First-principles data

[ωB97M(2)//PBE0-D3(BJ)] gas-phase reaction FeCp2 → FeCp + Cp (remark: not checked against measurements; far from the other functionals; a ground state's spin is unsure): BDE_298 = 614.4 kJ mol⁻¹
[ωB97M(2)//PBE0-D3(BJ)] gas-phase reaction Ru(PF3)3 → Ru(PF3)2 + PF3 (remark: this method missed its lab check; a ground state's spin is unsure): BDE_298 = 163.6 kJ mol⁻¹
[ωB97M-V//PBE0-D3(BJ)] the gas-phase reaction ScCp2(OSiMe3) → ScCp2 + OSiMe3 (remark: not checked against measurements; unsure, as CCSD(T) disagrees): BDE_298 = 510.8 kJ mol⁻¹, ΔG_rxn at 298 K and 1 bar = 453 kJ mol⁻¹, ΔG_rxn at 500 K and 1 bar = 412 kJ mol⁻¹, ΔG_rxn at 700 K and 1 bar = 372 kJ mol⁻¹
[ωB97M(2)//PBE0-D3(BJ)] gas-phase reaction Ge(NEtMe)2 → Ge(NEtMe) + NEtMe (remark: not checked against measurements): BDE_298 = 293.9 kJ mol⁻¹
[ωB97M-V//PBE0-D3(BJ)] gas-phase reaction Cr(CO)5 → Cr(CO)4 + CO (remark: this method missed its lab check): BDE_298 = 151.0 kJ mol⁻¹, ΔG_rxn at 298 K and 1 bar = 104 kJ mol⁻¹, ΔG_rxn at 500 K and 1 bar = 70 kJ mol⁻¹, ΔG_rxn at 700 K and 1 bar = 37 kJ mol⁻¹
[CCSD(T)//PBE0-D3(BJ)] gas-phase reaction Mo(C2H4)(CO)5 → Mo(C2H4)(CO)4 + CO: BDE_298 = 141.3 kJ mol⁻¹
[CCSD(T)//PBE0-D3(BJ)] gas-phase reaction IrCp(C4H6) → Ir(C4H6) + Cp, C4H6: butadiene (remark: not checked against measurements): BDE_298 = 531.3 kJ mol⁻¹
[PBE0-D3(BJ)] gas-phase reaction Ge(NH2)2 → Ge(NH2) + NH2 (remark: not checked against measurements): BDE_298 = 345.5 kJ mol⁻¹, molar reaction entropy Δ_rS_m at 298 K and 1 bar = 152 J/(mol K)
[ωB97M-V//PBE0-D3(BJ)] gas-phase reaction ZnMe(NEtMe) → Zn(NEtMe) + Me (remark: this method missed its lab check): BDE_298 = 322.5 kJ mol⁻¹, ΔG_rxn at 298 K and 1 bar = 277 kJ mol⁻¹, ΔG_rxn at 500 K and 1 bar = 245 kJ mol⁻¹, ΔG_rxn at 700 K and 1 bar = 212 kJ mol⁻¹
[PBE0-D3(BJ)] the gas-phase reaction MnCp(CO)2(SMe2) → MnCp(CO)2 + Me2S (remark: this method missed its lab check; a ground state's spin is unsure): BDE_298 = 124.8 kJ mol⁻¹, molar reaction entropy Δ_rS_m at 298 K and 1 bar = 200 J/(mol K)
[ωB97M(2)//PBE0-D3(BJ)] the gas-phase reaction WPhF5 → WF5 + Ph (remark: not checked against measurements): BDE_298 = 249.9 kJ mol⁻¹
[r2SCAN-D4//PBE0-D3(BJ)] gas-phase reaction Zn(dmap)2 → Zn(dmap) + dmap, dmap: 1-dimethylamino-2-propoxo (remark: not checked against measurements): BDE_298 = 374.6 kJ mol⁻¹